Computed values

- Sc3In4GaBAl3N12 [P3], neutral vacant In site (site 3 of 4), periodic cell with 24 atoms: PBEsol mean outward shift of the defect site's first shell of neighbours 0.014 Å, largest shift of a host atom 0.119 Å
- Ti2AlN [Cmcm], neutral vacant N site, -0.5% biaxial strain in the (10-10) plane of the ordered structure, 32-atom supercell: PBEsol mean outward shift of the defect site's first shell of neighbours 0.052 Å, largest shift of a host atom 0.063 Å
- ordered W0.25Mo0.75Se2 [Pmm2], neutral vacant Se site (site 1 of 4), periodic cell with 24 atoms: rev-vdW-DF2 mean outward shift of the defect site's first shell of neighbours -0.046 Å, largest shift of a host atom 0.054 Å
- Mg5ZnCdSe7 [Imm2], neutral vacant Mg site (site 3 of 5), periodic cell with 28 atoms: r2SCAN mean outward shift of the defect site's first shell of neighbours 0.072 Å, largest shift of a host atom 0.396 Å
- MoSiC2 [P63mc], neutral antisite C on the Si sublattice, periodic cell with 32 atoms: PBE mean outward shift of the defect site's first shell of neighbours -0.233 Å, largest shift of a host atom 0.302 Å
- ordered GaP0.5As0.5 [R3m], neutral vacant Ga site (next to 1 As and 3 P), periodic cell with 32 atoms: PBEsol mean outward shift of the defect site's first shell of neighbours -0.189 Å, largest shift of a host atom 0.438 Å
- alumotantite (AlTaO4), neutral vacant Al site, periodic cell with 48 atoms: r2SCAN mean outward shift of the defect site's first shell of neighbours 0.176 Å, largest shift of a host atom 0.219 Å
- 2H-WS2, neutral antisite S on the W sublattice, periodic cell with 24 atoms: r²SCAN+D3(BJ) mean outward shift of the defect site's first shell of neighbours 0.022 Å, largest shift of a host atom 0.069 Å